trigonal ScAgP$_2$S$_6$ (No. 163) / PET-MAD-S 1.6+D3(BJ) (machine-learned potential) / heat of formation -0.9 eV atom⁻¹
tetragonal hafnium(IV) oxide / PBE (remark: doubtful: it includes the strain energy of another functional's geometry) / heat of formation -3.4 eV atom⁻¹ [experiment: HfO2 (phase not stated): formation enthalpy -273.6 kcal/mol (298.15 K, combustion calorimetry)]
WMo3S7Se (P3m1) / SCAN / calculated largest E$_g$ near the Fermi energy 0.705 eV / calculated E$_{LUMO}$ − E$_{HOMO}$ 0.705 eV
tetragonal LaCu$_2$Ge$_2$ (No. 139), neutral V$_\text{Ge}$ center, supercell of 25 atoms / PBEsol / D(E) averaged from about 0.4 eV below to about 0.4 eV above E$_F$ 0.356 states/eV per atom